compound	system	method	remark	ΔG‡ for Si-N cleavage with H transfer via TS3 measured from the separated reactants at 25 °C [kJ/mol]
F⁻-induced Si–N bond scission in SiH(OH)2-NHSiH3 (a cluster representing silicon nitride) in water	plus 3 explicit H2O, etchant conc. 1 M, proceeding associatively	ωB97M-V/SMD//B3LYP-D4	this method missed its lab check; in ωB97M-V/SMD it lies below a neighboring minimum, so is no barrier from that side	48.5